Calculated properties

[PBEsol] Ga2Te3 (I4_1md), +1.5% biaxial strain in the (001) plane: energy relative to the unstrained cell = 2.683 meV/atom, mean in-plane stress, positive in tension = 0.806 GPa